DFT results

When MgMnTe4 [P21/c] is calculated with r2SCAN+rVV10, the hole eff. mass (b direction) is 0.27 m_e, the hole eff. mass (a direction) is 0.39 m_e and the effective hole mass along the crystallographic c axis is 0.92 m_e. When CuAu-ordered CuInS2 [P-4m2] is calculated with r2SCAN, the Cu 3d orbital occupancy per atom is 9.8, the centroid of the occupied Cu 3d PDOS (E_VBM = 0) is -1.71 eV, the In 5s orbital occupancy per atom is 1.0, the centroid of the occupied In 5s PDOS (E_VBM = 0) is -7.21 eV, the In 5p orbital occupancy per atom is 1.5 and the S 3p orbital occupancy per atom is 4.8. When K2AgSnCl8 [P-1] is calculated with r2SCAN+rVV10, the average partial charge on potassium by Bader partitioning is 0.87 e, the average partial charge on silver by Bader partitioning is 0.86 e, the average partial charge on tin by Bader partitioning is 2.13 e and the average partial charge on chlorine by Bader partitioning is -0.59 e. We ran HSE06 on K3Ta2AsSe11 [Cc] and found that its calculated band gap Eg is 1.97 eV.